{"compound": "dissociative electron capture by LaH to give La + H⁻ in the gas phase", "method": "ωB97M-V//ωB97X-D3(BJ)", "remark": "not checked against measurements; includes a large, rough spin-orbit shift; spin-contaminated; an atom's spin-orbit lowering may be too small", "0 K thermochemical threshold energy [eV]": 1.93}
{"compound": "gas-phase dissociation Ru(dmbd) → Ru + dmbd", "system": "dmbd: 2,3-dimethylbutadiene", "method": "ωB97M-V//ωB97X-D3(BJ)", "remark": "not checked against measurements; an atom's spin-orbit lowering may be too small", "0 K bond dissociation energy [eV]": 2.36}
{"compound": "gas-phase reaction Ge(NEtMe)4 + HF → GeF(NEtMe)3 + HNEtMe", "method": "ωB97M-V//PBE0-D3(BJ)", "remark": "not checked against measurements", "ΔH_rxn at 298 K [kJ/mol]": -55.0, "ΔGr at 298 K and 1 bar [kJ/mol]": -76, "ΔGr at 500 K and 1 bar [kJ/mol]": -90, "ΔGr at 700 K and 1 bar [kJ/mol]": -104}
{"compound": "Ti-doped polar orthorhombic HfO2 (Pca2₁) with Ti on 6.25% of cation sites", "system": "(001) film at -2% biaxial strain, one quasi-random Hf30Ti2O64 cell, uniform polarization reversal with the polar and spacer layers swapping roles", "method": "r²SCAN+rVV10", "mean anion displacement between the two polarization states, relative to the cations [Å]": 0.605, "path-averaged dynamical charge of the anion [e]": -2.03}
{"compound": "monoclinic ordered Sc0.125Al0.875N", "space_group": "Cm", "system": "Ba atom occupying a Sc lattice site, an ordered alloy", "method": "DD-RSH-CAM", "remark": "a further charge may be stable; this method missed its lab check", "most positive stable charge state [e]": 2, "lowest value of q among the stable charge states [e]": -1}
{"compound": "clean m-HfO2(-111)", "system": "surface Hf atom (bonded to 6 O, and to C of the adsorbate; 1.4 Å below the adsorbate-free surface's top heavy atom) beside intact adsorbed Ru(EtCp)2, coverage 0.76 per nm²", "method": "r²SCAN on r²SCAN+rVV10 geometries", "Bader atomic charge q(Hf) in the electronic ground state [e]": 2.62, "QTAIM charge of Hf in the presence of the core hole, including the hole's charge [e]": 2.72}
{"compound": "non-crystalline In–Ga–Zn oxide with [In]:[Ga]:[Zn] = 4:1:1", "system": "Zn atom (bonded to 5 O at 1.97 to 2.28 Å), defect-free, quenched sample 3", "method": "HSE06 on r²SCAN geometries", "remark": "such values missed their lab check; a learned potential made the glass", "C_Q(⁶⁷Zn) [MHz]": 32.1}
{"compound": "amorphous In-Ga-Zn oxide (In:Ga:Zn = 2:1:1)", "system": "O atom (bonded to 1 In, 1 Ga and 1 Zn; 2.47 Å from the defect) at an O vacancy holding one H (charge -1; as H on metal; the missing O was bonded to 2 Ga and 1 Zn; nearest metals Ga at 1.7 Å, Ga at 1.9 Å, Zn at 2.4 Å, Ga at 2.6 Å and Ga at 3.7 Å)", "method": "LAK on r²SCAN geometries", "remark": "such values missed their lab check; a learned potential made the glass; the structure isn't a minimum in HSE06; metals trap two of the electrons, and in HSE06 such forms are almost never as stable as charge +1", "C_Q(¹⁷O) [MHz]": 4.93}
{"compound": "nickel silicide (NiSi2)", "system": "(223) surface plane, fluorite structure, unreconstructed, terrace ending in a whole Si-Ni-Si layer, vicinal to (111), second lowest-energy edge termination in PBEsol at midway chemical potentials, whose least coordinated atom is Si with 5 neighbours, with 1 more Si atom per period than the crystal and its terraces would have", "method": "RPBE on rescaled PBEsol geometries", "remark": "not checked against measurements", "work function [eV]": 4.55}
{"compound": "hexagonal lead tantalum selenide (PbTaSe2)", "space_group": "P-6m2", "system": "r2SCAN structure", "method": "LAK", "remark": "the lattice has imaginary phonons at 295 K in one or more functionals", "⟨vF⟩ [×10⁵ m/s]": 7.86}
{"compound": "Mo", "space_group": "Im-3m", "system": "free-standing 0.89 nm thick (110) film, 4 atomic layers, 300 K, current along [1-1-1]", "method": "PBEsol + non-self-consistent spin-orbit coupling on rescaled r²SCAN geometries", "remark": "not checked against measurements", "ballistic conductance per unit width for a Fermi level shift of -0.2 eV [G₀/nm]": 17.9, "ballistic conductance per unit width for a Fermi level shift of -0.1 eV [G₀/nm]": 18.2, "ballistic conductance per unit width for a Fermi level shift of +0.1 eV [G₀/nm]": 20.1, "ballistic conductance per unit width for a Fermi level shift of +0.2 eV [G₀/nm]": 21.0}
{"compound": "Si", "system": "substitutional Al atom paired with the Fe interstitial, charge 0, spin 3/2, about Cs symmetry, nucleus: Si with 3 Si at 2.35 to 2.36 Å, 1 Al at 2.49 Å and 1 Fe at 2.68 Å, 2.68 Å from the atom with the most spin", "method": "r²SCAN on HSE06 geometries", "∫(ρ↑ − ρ↓) dV over the atom's Voronoi cell [electrons]": 0.047}